[r²SCAN with spin–orbit coupling] hexagonal Fe (P6_3/mmc): magnetic anisotropy constant = -0.28 MJ/m³, magnetic anisotropy energy = -0.021 meV per magnetic atom [measured: Fe (Im-3m): magnetic anisotropy constant = 0.0472 MJ/m³ (300 K)]
[HSE06 with spin–orbit coupling] SnS2 (R-3m), holes: highest power factor over relaxation time (300 K) = 28 ×10¹⁰ W/(m K² s), highest power factor over relaxation time (600 K) = 63 ×10¹⁰ W/(m K² s), highest power factor over relaxation time (900 K) = 87 ×10¹⁰ W/(m K² s)
[r²SCAN+U] orthorhombic Sr3Cr2O7 (Cmce): formation energy = -2.74 eV/atom
[r²SCAN with spin–orbit coupling] orthorhombic Y2CoIrAl (Imm2): orbital moments (spins along b, Y) = -0.001 μB, orbital moments (spins along b, Ir) = 0.025 μB, orbital moments (spins along b, Al) = -0.005 μB, orbital moments (spins along c, Y) = -0.002 μB
[DFT (r2SCAN)] Nb–InGaP2(110) interface: interface energy = -0.85 J/m²
[r²SCAN+rVV10] monoclinic KAuZrTe3 (P2_1/m), Au-197 Mossbauer data: quadrupole splitting (Au) = 0.61 mm/s, field gradient Vzz (Au) = 5.50 ×10²¹ V/m², field gradient's asymmetry (Au) = 0.51
[DFT (r2SCAN)] LaYPt2Ga2 (P-3m1): field gradient Vzz (Pt) = 39.5 ×10²¹ V/m², field gradient's asymmetry (Pt) = 0.00
[r²SCAN with spin–orbit coupling] triclinic BaFe2(P2O7)2 (P-1): magnetic anisotropy constant = 0.017 MJ/m³, magnetic anisotropy energy = 0.015 meV per magnetic atom
[DFT (r2SCAN)] tetragonal Mg5AuZn2 (I4/mcm): field gradient Vzz (Au) = 9.06 ×10²¹ V/m², field gradient's asymmetry (Au) = 0.00, quadrupole coupling size (Au) = 120 MHz, highest NQR line (Au) = 59.9 MHz
[DFT (r2SCAN)] monoclinic CaAgBiS3 (P2_1/m): electron polaron mass = 0.62 m_e
[r²SCAN with spin–orbit coupling] orthorhombic NiRh5Pt6 (Immm): orbital moments (spins along b, Ni) = 0.042 μB, orbital moments (spins along a, Ni) = 0.022 μB
[r²SCAN with spin–orbit coupling] rhombohedral HgGa2Se2 (R-3m): undoped Seebeck coefficient with scattering by density of states (600 K) = -247 μV/K